CrZr6I12 (R-3)
functional: r2SCAN+rVV10
total magnetic moment per atom: 0.0 μB per atom

cubic antimony arsenide (Fm-3m, no. 225)
functional: PBE
total magnetic moment per atom: 0.0 μB per atom

tetragonal CsLiMgTe2 (I-4m2, no. 119)
functional: HSEsol
total magnetic moment per atom: 0.0 μB per atom

orthorhombic CsO3Ru (Pmmn, no. 59)
functional: r2SCAN
total magnetic moment per atom: 0.0 μB per atom

monoclinic Br6K2Ta (P21/c, no. 14)
functional: r2SCAN+rVV10
total magnetic moment per atom: 0.1 μB per atom

BaZnSi (P-6m2)
functional: PBEsol
total magnetic moment per atom: 0.0 μB per atom

hexagonal Au2BeZn2 (P-6m2, no. 187)
functional: PBE
total magnetic moment per atom: 0.0 μB per atom

tetragonal SnTh2 (I4/mcm, no. 140)
functional: r2SCAN
total magnetic moment per atom: 0.0 μB per atom

tetragonal FeO5Se (P4/n, no. 85)
functional: r2SCAN+U
total magnetic moment per atom: 0.0 μB per atom

orthorhombic CuGa2Li7 (Imma, no. 74)
functional: PBE
total magnetic moment per atom: 0.0 μB per atom

tetragonal CoF5Rb2 (P4/mmm, no. 123)
functional: r2SCAN+U
total magnetic moment per atom: 0.0 μB per atom

hexagonal Cd2CoZr6 (P-62m, no. 189)
functional: PBE
total magnetic moment per atom: 0.0 μB per atom

rhombohedral AlCo2Fe3O8 (R3m, no. 160)
functional: r2SCAN+U
total magnetic moment per atom: 1.1 μB per atom

Li2FeF4 (C2)
functional: r2SCAN+U
remark: the magnetic order is undecided
total magnetic moment per atom: 0.6 μB per atom

tetragonal InRbSe4Si (I-4, no. 82)
functional: r2SCAN
total magnetic moment per atom: 0.0 μB per atom

orthorhombic Ca2O4V (Cmce, no. 64)
functional: r2SCAN+U
remark: the magnetic order is undecided
total magnetic moment per atom: 0.0 μB per atom

CsSrP (P4/nmm)
functional: r2SCAN+rVV10
total magnetic moment per atom: 0.0 μB per atom

tetragonal BrFOV (P4mm, no. 99)
functional: r2SCAN+U
total magnetic moment per atom: 0.0 μB per atom

orthorhombic Ca3La3N2Tl2 (Cmmm, no. 65)
functional: PBE
total magnetic moment per atom: 0.0 μB per atom

rhombohedral Al3PtSc2 (R-3m, no. 166)
functional: r2SCAN
total magnetic moment per atom: 0.0 μB per atom

ZnCo4O5 (I-4)
functional: r2SCAN
total magnetic moment per atom: 0.0 μB per atom

Gd5O4(SeO3)2Br3 (C2/m)
functional: r2SCAN+rVV10
remark: the magnetic order is undecided
total magnetic moment per atom: 0.0 μB per atom

trigonal B2O3Sn2Te2 (P3, no. 143)
functional: r2SCAN+rVV10
total magnetic moment per atom: 0.0 μB per atom

orthorhombic O3VZn (Cmcm, no. 63)
functional: PBE+U
remark: the magnetic order is undecided
total magnetic moment per atom: 0.2 μB per atom

orthorhombic NiRb2Sb2 (Cmcm, no. 63)
functional: r2SCAN+rVV10
total magnetic moment per atom: 0.0 μB per atom

Mn4NiRh2Pd (P4/mmm)
functional: r2SCAN
total magnetic moment per atom: 2.3 μB per atom

trigonal magnesium orthosilicate (P-3m1, no. 164)
functional: r2SCAN
total magnetic moment per atom: 0.0 μB per atom

tetragonal GdNi2P2 (I4/mmm, no. 139)
functional: r2SCAN
total magnetic moment per atom: 0.0 μB per atom

triclinic BrCl2F6Sb (P-1, no. 2)
functional: r2SCAN+D4
total magnetic moment per atom: 0.0 μB per atom

orthorhombic Fe3MnO5 (Cmcm, no. 63)
functional: r2SCAN+U+rVV10
total magnetic moment per atom: 0.1 μB per atom

tetragonal MoNbTi (I4mm, no. 107)
functional: r2SCAN
total magnetic moment per atom: 0.0 μB per atom

Mg4O3(OH)2 (P-3m1)
functional: vdW-DF3-opt2
total magnetic moment per atom: 0.0 μB per atom